Calculated properties

Formula, Space group, Functional, Result
Cu6TeSe2, C2/c, hybrid DFT (HSE06), calculated minimum direct band gap 0.89 eV; calculated E_g (with SOC) 0.51 eV; calculated minimum direct band gap with spin-orbit coupling 0.87 eV
TlCdVF6, Imma, hybrid DFT (HSE06), calculated minimum direct band gap 3.65 eV; calculated E_g (with SOC) 3.64 eV
NaScV2O7, C2, hybrid DFT (HSE06), calculated minimum direct band gap 4.75 eV; calculated E_g (with SOC) 4.70 eV
Cs2PuI2Br4, I4/mmm, r2SCAN+rVV10, calculated minimum direct band gap 0.76 eV; calculated E_g (with SOC) 0.54 eV